{"compound": "sapphire (alumina)", "system": "Pd at the Al position, charge -2, spin 1/2, about C1 symmetry, nucleus: O with 3 Al at 1.80 to 1.92 Å and 1 Pd at 2.30 Å, 2.3 Å from the atom with the most spin", "method": "PBEsol on HSE06 geometries", "isotropic part of the ¹⁷O hyperfine tensor [MHz]": -51.1, "uniaxial hyperfine constant b of the oxygen-17 nucleus (A∥ = a + 2b) [MHz]": -12.4, "atomic spin population (Voronoi partitioning) [electrons]": 0.079}
{"compound": "hafnium oxide", "space_group": "Pca2₁", "system": "F at the O position complexed with Y at the Hf position, charge -1, spin 1/2, on the O site with 3 Hf at a mean 2.10 Å, about C1 symmetry, nucleus: O with 4 Hf at 2.12 to 2.21 Å, 2.13 Å from the atom with the most spin", "method": "r2SCAN on HSE06 geometries", "remark": "this charge is never the stable one; the electron may be partly the host's own; in a test radical the isotropic part was over 25% off the all-electron value", "isotropic part of the ¹⁷O hyperfine tensor [MHz]": -16.3, "uniaxial hyperfine constant b of the oxygen-17 nucleus (A∥ = a + 2b) [MHz]": -7.51}
{"compound": "monoclinic zirconia", "space_group": "P2₁/c", "system": "Ge at the Zr position complexed with Hf at the Zr position, charge -1, spin 1/2, about C1 symmetry, nucleus: O with 3 Zr at 2.08 to 2.19 Å, 2.57 Å from the atom with the most spin", "method": "PBEsol on HSE06 geometries", "remark": "this charge is never the stable one", "isotropic part of the ¹⁷O hyperfine tensor [MHz]": -26.7, "uniaxial hyperfine constant b of the oxygen-17 nucleus (A∥ = a + 2b) [MHz]": -4.65, "nuclear quadrupole coupling constant of ¹⁷O [MHz]": -1.27, "atomic spin population (Voronoi partitioning) [electrons]": 0.042}
{"compound": "monoclinic gallium oxide", "system": "In at the Ga position complexed with Mg at the Ga position, charge 0, spin 1/2, on the Ga site with 6 O at a mean 2.00 Å and the Ga site with 6 O at a mean 2.00 Å, about C1 symmetry, nucleus: O with 2 Ga at 1.91 to 2.09 Å and 1 Mg at 2.13 Å, with the most spin", "method": "r2SCAN on HSE06 geometries", "remark": "in a test radical the isotropic part was over 25% off the all-electron value", "isotropic part of the ¹⁷O hyperfine tensor [MHz]": -89.1, "uniaxial hyperfine constant b of the oxygen-17 nucleus (A∥ = a + 2b) [MHz]": -108}
{"compound": "ordered Hf₀.₅Zr₀.₅O₂", "space_group": "Pc", "system": "Sc at the Hf position complexed with a vacancy on the O sublattice, polar orthorhombic phase, Hf and Zr in alternate (001) planes, charge +2, spin 1/2, on the O site with 2 Hf and 1 Zr at a mean 2.11 Å, about C1 symmetry, nucleus: O with 2 Hf at 2.14 to 2.21 Å and 2 Zr at 2.20 to 2.22 Å, 2.72 Å from the atom with the most spin", "method": "DD-PBE0 on HSE06 geometries", "isotropic part of the ¹⁷O hyperfine tensor [MHz]": -1.61, "uniaxial hyperfine constant b of the oxygen-17 nucleus (A∥ = a + 2b) [MHz]": -3.73, "nuclear quadrupole coupling constant of ¹⁷O [MHz]": -1.65, "atomic spin population (Voronoi partitioning) [electrons]": 0.018}
{"compound": "magnesium oxide", "space_group": "Fm3̄m", "system": "N at the O position complexed with a vacancy on the O sublattice, charge 0, spin 1/2, about C2v symmetry, nucleus: O with 6 Mg at 2.08 to 2.14 Å, 2.08 Å from the atom with the most spin, mean of 2 alike", "method": "HSE06", "isotropic part of the ¹⁷O hyperfine tensor [MHz]": -14.6, "uniaxial hyperfine constant b of the oxygen-17 nucleus (A∥ = a + 2b) [MHz]": -2.79, "nuclear quadrupole coupling constant of ¹⁷O [MHz]": -0.56, "nuclear quadrupole coupling asymmetry η": 0.72, "atomic spin population (Voronoi partitioning) [electrons]": 0.018, "s-projected spin magnetization within the atom's PAW sphere [electrons]": 0.002}